Simulation summary

compound  symmetry  functional  L*  CIELAB red-green coordinate a*  CIE 1976 b* coordinate  C* value in CIELAB color space
Nb3Zn  Pm-3m  DFT-r2SCAN  80  1  -4  4